transition-state theory on rev-vdW-DF2//r²SCAN+rVV10 (no better than guessing on published processes) predicts that the initial uptake of RuO4 after the inhibitor butylphosphonic acid (100 Pa; a layer with a one-molecule gap in each cell wherever it stays) on bare Ru(0001) versus amorphous SiO2 with 4.1 OH per nm² (precursor at 10 Pa) (remark: this method missed its lab check on sticking probabilities; first steps on ideal surfaces, not a film's selectivity; one patch of a glass that a learned potential made; the slab has a lower form; this approach missed its lab check on selectivity; uptake on Ru(0001) is rough) has a log10 of the uptake rate ratio of Ru(0001) to SiO2 at 150 °C of 10.7 and a log10 of the uptake rate ratio of Ru(0001) to SiO2 at 250 °C of 9.3.